Simulation summary

Within r²SCAN+rVV10, C9H7IN2O [No. 2] is found to have a d_NN(H–N) of 1.02 Å, a d_NN(C–H) of 1.08 Å, a d_NN(C–N) of 1.16 Å, a d_NN(C–O) of 1.22 Å, a C–C nearest-neighbor distance of 1.38 Å and a d_NN(C–I) of 2.10 Å.